Computed values

| Compound | Symmetry | Case | Theory | Remark | Result |
|---|---|---|---|---|---|
| tetragonal SnSi₂CO₈ | No. 115 | - | DFT (PBEsol) | - | electron band mass 0.76 m0 |
| rhombohedral Rh₉Y₂Eu₂Ge₅ | No. 166 | - | PBE+U | - | formation energy per atom -0.8 eV atom⁻¹ |
| orthorhombic ZnMgGeO₄ | No. 24 | +1.2% axial strain in the [010] direction | MACE-MPA-0 (machine-learned potential) | - | V/N 13 Å³ per atom |
| Sr2ZnMoO6 | Fm-3m | - | PET-MAD-S 1.6 (machine-learned potential) | - | frequency of the lowest Γ-point optical mode (negative values denote imaginary frequencies) -134.7 cm⁻¹ |
| trigonal zinc germanium nitride | No. 156 | lattice fixed to that of ZnSiN₂ | revPBE | - | frequency of the lowest Γ-point optical mode (negative values denote imaginary frequencies) 105.6 cm⁻¹ |
| HfZrSnO6 | P3m1 | - | hybrid DFT (HSE06) | - | calculated lowest direct bandgap 4.459 eV |
| tetragonal NbKRb₂O₈ | No. 121 | - | MACE-MPA-0 (machine-learned potential) | without LO-TO splitting | highest Γ-point phonon frequency 839 cm⁻¹ |
| orthorhombic PtFeMn | No. 42 | - | RPBE | doubtful: it includes the strain energy of another functional's geometry | formation energy per atom -0.1 eV atom⁻¹ |